Simulation summary

[PBEsol] ZnVO₃ (space group Cmcm, no. 63): isotropic shear modulus μ (Hill approximation) = 28.03 GPa, Young's modulus (Voigt–Reuss–Hill average) = 78.48 GPa, highest Γ-point phonon frequency of the simulation cell = 980.4 cm^-1, highest spin moment of any atom = 0.994 μB, ν (Hill average) = 0.400, speed of sound (longitudinal, polycrystalline) = 6.542 km s⁻¹
[LDA] Pt₂NiIn₄ (space group R3̄m, no. 166), (101̄1) face, d_slab = 7.2 Å: average DOS within approximately ±0.2 eV of the Fermi level = 0.537 states/eV per atom